According to HSE06 ΔSCF on r2SCAN+rVV10 geometries, an O atom (bonded to H and C; donating an H bond to O) of intact adsorbed acetylacetone (enol) on bare β-Si3N4 (0001) surface (adsorbate coverage of 0.67 per nm²) (remark: not checked against measurements; the surface is metastable, as it has a lower form; at best metastable, as a reacted form is lower; less sure, as electrons probably drifted into a level that the hole pulls down) has a core-level O 1s binding-energy shift (relative to O bonded to H and C in gaseous Hacac) of 1.19 eV. According to ωB97M-V//ωB97X-D3(BJ), bond scission of LiBr⁺ in vacuum leading to separated Li⁺ and Br (remark: not checked against measurements) has a 0 K dissociation energy of 0.59 eV. At the r²SCAN level, cobalt at the Σ5 (210)[001] symmetric tilt grain boundary in bcc niobium (replacing niobium 1.2 Å from the grain-boundary plane, one solute atom for every 0.98 nm²) (remark: this method missed its lab check; the two sides sheared, so it depends on the coverage) shows a ΔE_seg (bulk Nb substitutional reference, negative = exothermic segregation) of -0.11 eV. At the harmonic transition-state theory on r2SCAN+rVV10//rev-vdW-DF2 level, the reaction SiH(CH3)2* → Si(CH3)2* + H* on W(110) (remark: the same calculation in rev-vdW-DF2 missed its lab check on barriers) shows a log10 kf(200 °C) in s⁻¹ of 12.3, a log10 kf(300 °C) in s⁻¹ of 12.5, a log10 kf(400 °C) in s⁻¹ of 12.6 and a log10 of the reverse rate coefficient in s⁻¹ per surface site at 300 °C, for unit coverages of the reacting species of 9.8. According to LAK on r2SCAN geometries, an In atom (bonded to 5 O; 3.08 Å from the defect) at interstitial H (charge -1; as a hydroxyl; nearest metals Ga at 2.7 Å, Zn at 2.7 Å, In at 2.9 Å, In at 2.9 Å and In at 3.1 Å) in a-In–Ga–Zn–O with cation ratio In:Ga:Zn = 2:2:1 (remark: such values missed their lab check, which had only other elements; a learned potential made the glass; metals trap two of the electrons, and in HSE06 such forms are almost never as stable as charge +1) has a quadrupole coupling constant C_Q of ¹¹⁵In of 143 MHz. At the HSE06-D3(BJ)//r2SCAN+rVV10 level, the reaction HfCl2* + F* + HCl(g) → HfCl3* + HF(g) at a top Hf atom (originally bonded to 6 F) on HfF4 (100) (1.52 nm² surface cell) (remark: not checked against measurements; a state may be metastable) shows a reaction energy ΔE for taking up the ligand of 0.49 eV. At the rev-vdW-DF2//r2SCAN+rVV10 level, RuCp2 adsorbed on bare bixbyite In2O3(111) (0.56 intact molecules per nm²) (remark: not checked against measurements) shows an energy of adsorption, negative when adsorption is favorable of -0.90 eV. At the GGA-PBEsol level, the band of the Si-N stretch of N bonded to two C, Hf and Si (mixed with the skeletal bend at N bonded to two C, Hf and Si; one mode per cell) at the reacting site after the step Hf(NEtMe)4 → Hf(NEtMe)3* + NEtMe* on clean p(2×2)-reconstructed Si(100) surface with asymmetric dimers (cell area 1.2 nm²) (remark: the product may have lower forms) shows a mean length of the bonds involved in the stretch of 1.873 angstrom.